First-principles data

HSE06 run on alpha-quartz SiO2 (space group P3221), vacancy of O next to a vacancy of Si, charge +1, spin 1/2, about C1 symmetry, nucleus: O with 1 O at 1.32 Å and 1 Si at 1.89 Å, 1.32 Å from the atom with the most spin (remark: this charge is never the stable one) finished: isotropic ¹⁷O hyperfine constant A_iso = -49.1 MHz, ¹⁷O dipolar hyperfine coupling T (A∥ = a_iso + 2T) = -77.2 MHz, e²qQ/h for ¹⁷O = -14.6 MHz, quadrupolar asymmetry parameter η_Q = 0.76, Voronoi spin population of the atom = 0.429 electrons, atomic s spin population ρ_s (PAW sphere) = 0.009 electrons
r2SCAN on HSE06 geometries run on monoclinic HfO2, oxygen–hafnium divacancy (V_O–V_Hf), charge -3, spin 1/2, on the O site with 3 Hf at a mean 2.08 Å, about C1 symmetry, nucleus: O with 3 Hf at 2.05 to 2.11 Å, 2.11 Å from the atom with the most spin (remark: in a test radical the isotropic part was over 25% off the all-electron value) finished: isotropic ¹⁷O hyperfine constant A_iso = -11.6 MHz, ¹⁷O dipolar hyperfine coupling T (A∥ = a_iso + 2T) = -3.95 MHz